DFT results

When ordered Na0.5Li0.5FeP in No. 99 (-1% biaxial strain in the (001) plane) is calculated with PBEsol, the unit-cell edge length a is 3.665 Å, the lattice constant c is 6.519 Å, the ρ is 3.861 g/cc, the mean nearest-neighbor separation is 2.385 Å, the minimum distance from Na to its nearest neighbors is 2.879 Å and the longest Na–X distance (X = first-shell neighbor) is 3.665 Å. When CuSn2ZnO4 in No. 99 (at 8 GPa) is calculated with LDA, the electronic density of states near the Fermi level (within about 0.2 eV) is 0.215 states/eV per atom. When TiBiFe2O6 in R3 (+2% biaxial strain in the (0001) plane) is calculated with MACE-MPA-0 (machine-learned potential), the volume per atom is 12.4 Å³ per atom. We ran PBE on a 2D sheet of In2GaSb3S9 (remark: doubtful) and found that its conduction band minimum below the vacuum level is 4.99 eV. When ordered Mg0.5Cd0.5Co2O4 in No. 216 (+1.5% biaxial strain in the (110) plane) is calculated with CHGNet 0.3.0 (machine-learned potential), the E_strain is 1.587 meV atom⁻¹ and the average of the two in-plane principal stresses (tension taken as positive) is 1.557 GPa. We ran B3LYP on K2PbSnBr6 in No. 123 (at 0.5 GPa) and found that its computed energy band gap is 1.76 eV. When cuprite-type silver oxide (+1.5% uniaxial strain along [110]) is calculated with PET-MAD-S 1.6 (machine-learned potential), the lowest Γ-point phonon frequency excluding acoustic modes (imaginary reported as negative) is 38.82 cm⁻¹. When RhCo5Al6 in No. 123 is calculated with PBE (remark: doubtful), the electronic density of states near the Fermi level (within about 0.4 eV) is 0.412 states/eV per atom. We ran RPBE on TaSi2CGe2 in P3m1 and found that its electronic density of states near the Fermi level (within about 0.2 eV) is 0.330 states/eV per atom. We ran PBE on HfWN2 in No. 187 and found that its unit-cell edge length a is 2.946 Å, its lattice constant c is 5.914 Å, its ρ is 14.58 g/cc, its mean nearest-neighbor separation is 2.209 Å, its minimum distance from Hf to its nearest neighbors is 2.350 Å and its longest Hf–X distance (X = first-shell neighbor) is 2.350 Å. We ran PET-OMat-S (machine-learned potential) on ordered W0.75Mo0.25Ge0.25Si1.75 in No. 6 (-3% biaxial strain in the (010) plane) and found that its volume per atom is 13.2 Å³ per atom. When ordered Zr1.5Ti1.5CN2 in No. 8 (+3% uniaxial strain along [010], other dimensions held) is calculated with r2SCAN, the electronic density of states near the Fermi level (within about 0.4 eV) is 0.344 states/eV per atom, the E_strain is 14.13 meV atom⁻¹ and the uniaxial tensile stress (negative in compression) is 13.45 GPa. We ran PBE0@PBE on a 2D sheet of tungsten dioxide (WO2) and found that its computed energy band gap is 2.85 eV. We ran PBEsol on a sheet of NbRhS4 and found that its VBM depth below vacuum is 5.80 eV. We ran PBE+D3(BJ) on ordered In0.75Ga0.25Se in No. 156 (+1% biaxial strain in the (0001) plane) and found that its computed smallest valence-to-conduction band gap at the same k-point is 0.155 eV. We ran LDA on ordered W0.25Mo0.75S0.5Te1.5 in No. 44 (-2.25% uniaxial strain along [100]) and found that its computed energy band gap is 0.21 eV.